First-principles data

Task: estimate the r2SCAN+rVV10 result for monoclinic Ca2Pb(TeO3)3 in P21/c.
Answer: formation energy -1.84 eV per atom

Task: estimate the r2SCAN+rVV10 result for CaMg5TlF in P4/nmm.
Answer: formation energy -0.87 eV per atom

Q: What does r2SCAN give for trigonal Mg3CdTa2O9 in P3c1?
A: The formation energy is -2.86 eV per atom.

Task: estimate the r2SCAN result for Bi2CdSnO6 in R3.
Answer: formation energy -1.44 eV per atom

Q: What does r2SCAN+rVV10 give for hexagonal Sn2MoS2 in P-6m2?
A: The formation energy is -0.53 eV per atom.

Task: estimate the r2SCAN result for hexagonal Hf7Sn3B8 in P-6m2.
Answer: formation energy -0.84 eV per atom

Q: What does r2SCAN give for orthorhombic CaCuH in Cmcm?
A: The formation energy is -0.23 eV per atom.

Task: estimate the r2SCAN+rVV10 result for tetragonal KAuPo in I41md.
Answer: formation energy -0.54 eV per atom

Task: estimate the r2SCAN+rVV10 result for RbInTe2 in I4/mcm.
Answer: formation energy -0.90 eV per atom

Task: estimate the r2SCAN result for orthorhombic LaCoNiAl5 in Imm2.
Answer: formation energy -0.56 eV per atom

Task: estimate the r2SCAN+rVV10 result for trigonal BaZnO2 in P3121.
Answer: formation energy -2.31 eV per atom

Q: What does r2SCAN+rVV10 give for ReO3-type UO3?
A: The formation energy is -3.20 eV per atom.
Measurements on it find a formation enthalpy of -1209 kJ/mol (δ, 298.15 K).

Q: What does r2SCAN give for tetragonal ZrGeO4 in I41/amd?
A: The formation energy is -2.78 eV per atom.

Task: estimate the rev-vdW-DF2 result for monoclinic Mo3Se2Br in P21/m.
Answer: formation energy -0.40 eV per atom

Task: estimate the r2SCAN result for tetragonal LuNi2In7 in I4/mmm.
Answer: formation energy -0.30 eV per atom

Q: What does PBEsol give for SrMg3Tl in P4/nmm?
A: The formation energy is -0.21 eV per atom.

Task: estimate the r2SCAN result for Sc2NiB2 in Cmmm.
Answer: formation energy -0.62 eV per atom

Q: What does r2SCAN+rVV10 give for hexagonal Ba2ZnSi3 in P-6m2?
A: The formation energy is -0.45 eV per atom.

Task: estimate the r2SCAN result for BaMg2Ge2O7 in C2/c (no spin).
Answer: formation energy -2.52 eV per atom

Task: estimate the r2SCAN result for hexagonal KNa3S4 in P-6m2.
Answer: formation energy -1.02 eV per atom

Task: estimate the r2SCAN result for rhombohedral Li4MoPdSi2 in R3m.
Answer: formation energy -0.32 eV per atom

Q: What does r2SCAN+rVV10 give for hexagonal TaSeI in P63mc?
A: The formation energy is -0.64 eV per atom.

Task: estimate the r2SCAN+rVV10 result for tetragonal Zr2CuSb3 in P-4m2.
Answer: formation energy -0.55 eV per atom

Q: What does r2SCAN+rVV10 give for rhombohedral LiHgAs2O6 in R-3?
A: The formation energy is -1.43 eV per atom.

Q: What does BEEF-vdW give for triclinic PbInIBr2 in P-1?
A: The formation energy is -0.81 eV per atom.

Task: estimate the r2SCAN+rVV10 result for tetragonal Ba10Te8I9Cl3 in P4.
Answer: formation energy -1.93 eV per atom

Q: What does r2SCAN+D4 give for HgZrO3 in C2/m?
A: The formation energy is -2.39 eV per atom.

Task: estimate the r2SCAN result for cubic MgRhBi in F-43m.
Answer: formation energy -0.34 eV per atom

Task: estimate the HSE06+D3 result for monoclinic Zn4Se2I3Br in C2.
Answer: formation energy -0.78 eV per atom

Q: What does r2SCAN give for RhO(OH) in Pmn21?
A: The formation energy is -1.02 eV per atom.

Task: estimate the r2SCAN+rVV10 result for Zr2InN MAX phase.
Answer: formation energy -1.27 eV per atom

Q: What does r2SCAN+rVV10 give for trigonal Ga2HfS4Cl2 in P-3m1?
A: The formation energy is -1.32 eV per atom.